Computed values

the gas-phase dissociation Sb(SH)2 → Sb(SH) + SH by ωB97M-V//ωB97X-D3(BJ) (remark: not checked against measurements) -> 0 K bond dissociation energy 2.45 eV